amorphous In-Ga-Zn oxide (In:Ga:Zn = 1:3:2), O atom (bonded to 2 Ga and 1 Zn; 2.87 Å from the defect) at an O vacancy holding one H (charge -1; as H on metal; the missing O was bonded to 2 Ga and 2 Zn; nearest metals Ga at 1.8 Å, Zn at 2.2 Å, Ga at 2.4 Å, Zn at 3.3 Å and Ga at 3.6 Å) by LAK on r²SCAN geometries (remark: such values missed their lab check; a learned potential made the glass; metals trap two of the electrons, and in HSE06 such forms are almost never as stable as charge +1) → ¹⁷O C_Q 4.43 MHz
fluorinated α-Al2O3(0001) with 15.3×10¹⁴ F/cm², reaction Al(CH3COO)3* → Al vacancy + Al(CH3COO)3(g) at a top Al atom (originally bonded to 3 O and 3 F), A = 1.37 nm² per surface cell by r²SCAN+rVV10 (remark: not checked against measurements) → energy required for desorption of the etch product 3.13 eV
hydrogen-passivated silicon (111) surface, reaction SnCl2(g) + H* → SnHCl2* (insertion in a surface bond) at a surface Si atom, lateral cell size 1.15 nm² by HSE06-D3(BJ)//r²SCAN+rVV10 with a ωB97M-V cluster correction (remark: not checked against measurements) → ΔE‡ relative to the adsorbed reactants 1.57 eV, saddle-point energy relative to the reactant asymptote 1.03 eV, reverse activation barrier Ea,r 1.57 eV, overall activation energy (maximum energy increase from any state to any later state) 1.57 eV
gas-phase ligand exchange Cu(P(CH3)3)(acac) + BH3 → CuH(P(CH3)3) + BH2OC(CH3)(CHC(CH3)(O)), acac: acetylacetonate by transition-state theory with Eckart tunneling on ωB97M-V//ωB97X-D3(BJ) (remark: not checked against measurements) → log10 per-collision reaction probability (HPL, 100 °C) -6.7, log10 per-collision reaction probability (HPL, 200 °C) -6.4, log10 per-collision reaction probability (HPL, 300 °C) -6.1, log10 per-collision reaction probability (HPL, 400 °C) -5.9
intermediate of the gas-phase ligand exchange Sc(Me-amd)3 + AlH3 → ScH(Me-amd)2 + AlH2(Me-amd), singlet, with both the old and the new bonds; Me-amd: N,N'-dimethylacetamidinate by ωB97X-D3(BJ) → Sc–N distance (bond broken in the reaction) 2.21 Å, MBO(Sc–N) for the bond broken during the reaction 0.68, Al–H distance (bond broken in the reaction) 1.64 Å, MBO(Al–H) for the bond broken during the reaction 0.66, Sc-H internuclear distance for the bond formed in going from reactants to products 2.08 Å, scandium-hydrogen bond order from Mayer analysis for the bond that the reaction forms 0.29
Sc/H co-substituted polar orthorhombic HfO2, Sc at 3.12% of the cation sublattice and H at 1.56% of the anion sublattice, stress-free, one Hf31ScO63H SQS, homogeneous ferroelectric reversal along the tetragonal-mediated path by r²SCAN+rVV10 → mean anion displacement relative to the cations 0.568 Å, path-averaged Z* per anion -1.91 e
Co(tmeda)Cl2* + SiCl3* → Co(tmeda)Cl* + SiCl4* over Co/Si-terminated CoSi2(110), tmeda: tetramethylethylenediamine by harmonic transition-state theory on rev-vdW-DF2 (remark: this method missed its lab check on barriers; a lower minimum lies just before the saddle; only an estimate, as no saddle converged; further bonds break past the saddle) → log₁₀(k1/s⁻¹), forward step, per site with θ = 1 for each adsorbed reactant, T = 200 °C 9.4, log₁₀(k1/s⁻¹), forward step, per site with θ = 1 for each adsorbed reactant, T = 300 °C 10.2, log₁₀(k1/s⁻¹), forward step, per site with θ = 1 for each adsorbed reactant, T = 400 °C 10.7
reaction Ru(EtCp)(dmpd)* → Ru(EtCp)* + dmpd* on Ru(10-15) precovered with 1.2 (EtCp) per nm², 1.69 nm² cell, dmpd: 2,4-dimethylpentadienyl by RPBE//rev-vdW-DF2 → energy barrier for the surface reaction from the adsorbed initial state 0.09 eV, ETS relative to the gas-phase reactant -0.61 eV
fluorinated wurtzite ZnO(10-10), with 11.9 F per nm², band of the antisymmetric Zn-O stretch of O bonded to four Zn (8 modes per cell), A_cell = 1.3 nm² by PBEsol (remark: not checked against measurements) → IR intensity per cell with the field normal to the surface 70 km/mol
hafnon (hafnium orthosilicate), substitutional La on the Hf site complexed with an interstitial H atom, charge -1, spin 1/2, about C1 symmetry, nucleus: O with 1 Si at 1.64 Å and 2 Hf at 2.12 to 2.27 Å, 2.09 Å from the atom with the most spin by DD-PBE0 on HSE06 geometries (remark: this charge is never the stable one) → ¹⁷O isotropic hyperfine coupling constant -28.7 MHz, anisotropic part b of the ¹⁷O hyperfine interaction (A∥ = a_iso + 2b) -10.5 MHz, nuclear quadrupole coupling constant of ¹⁷O -2.79 MHz, integrated spin magnetization in the atom's Voronoi volume 0.057 electrons
bare monoclinic ZrO2(-111), C atom (bonded to 3 H and C; 2.3 Å above the adsorbate-free surface's top heavy atom) of intact adsorbed AlEt3, coverage 0.75 per nm² by r²SCAN ΔSCF on r²SCAN+rVV10 geometries (remark: not checked against measurements) → C 1s CLS (zero at C attached to 3 H and C in gas-phase AlEt3) -1.14 eV, initial-state C 1s CLS vs. C bonded to 3 H and C in gas-phase AlEt3 0.01 eV, carbon 1s shift, final-state (screening) part, relative to C bonded to 3 H and C in gaseous triethylaluminum -1.15 eV
vacancy of O at the head-to-tail 90° domain wall on (011) in polar orthorhombic (Pca21) Hf0.5Zr0.5O2, a twin that exchanges b and c, by the operation (a,c,b), cations ordered in planes that alternate along a, charge 0, defect at (0.25, 0.75, 0.75) of the non-polar parent's cell, 3-fold O site, one defect per 75 Å² of wall by HSE06 on r²SCAN+rVV10 geometries (remark: not checked against measurements; the wall slides freely from some places) → defect-to-DW binding energy (positive means attraction) 0.251 eV
added chlorine atom in amorphous TaC, in one cell, at the most stable site, with nearby atoms Ta 2.57, Ta 2.62, Ta 2.73, C 2.79, Ta 2.81, C 2.85, C 2.89, C 2.94, Ta 3.15 Å away, without zero-point energy by PBEsol on rescaled r²SCAN geometries (remark: not checked against measurements; the glass itself settled at a site, which makes this unsure; a cell of the glass isn't fully settled; a most stable site has a host atom moved to another place, and a lower one may have been missed; a learned potential made the glass) → solution energy per atom at the energetically most favourable site, relative to Cl2(g) -1.64 eV
wurtzite aluminium nitride (space group P6_3mc), substitutional Re on the Al site, total magnetic moment 5 μB for q = -1 and 4 μB for q = -2, metastable configuration at q = -2 by HISS (remark: such values missed their lab check) → lattice relaxation energy in charge state -1, starting from the relaxed structure of charge state -2 0.87 eV, dimensionless Huang–Rhys coupling constant S for the defect relaxing in charge state -1 from its charge -2 geometry 39, effective vibrational quantum ħΩ at charge -1 along the generalized coordinate Q between charge states -1 and -2 18 meV, lattice relaxation energy in charge state -2, starting from the relaxed structure of charge state -1 0.78 eV, dimensionless Huang–Rhys coupling constant S for the defect relaxing in charge state -2 from its charge -1 geometry 28, effective vibrational quantum ħΩ at charge -2 along the generalized coordinate Q between charge states -1 and -2 22 meV
dissociation of adsorbed HI into adsorbed H and I on Mo(110) with 10.7 preadsorbed F atoms per nm², lateral cell area: 1.12 nm² by r²SCAN+rVV10//rev-vdW-DF2 (remark: the same calculation in rev-vdW-DF2 missed its lab check on clean surfaces' barriers; the layer rearranges into a higher form than its reference, and a lower one may exist; the layer has a lower arrangement that the search missed; the saddle is mainly another motion than the bond's breaking) → reverse activation energy relative to the separately adsorbed products 2.43 eV
β-trisilicon tetranitride, substitutional B on the Si site complexed with substitutional Mg on the Si site, charge -2, spin 1/2, about Cs symmetry, nucleus: B with 4 N at 1.56 to 1.63 Å, part of the defect, 1.56 Å from the atom with the most spin by DD-PBE0 on HSE06 geometries → isotropic ¹¹B hyperfine coupling constant -21.5 MHz, axial part b of the boron-11 hyperfine tensor (where A∥ = a + 2b) 2.58 MHz, e²qQ/h for ¹¹B 0.37 MHz, integrated spin magnetization in the atom's Voronoi volume -0.010 electrons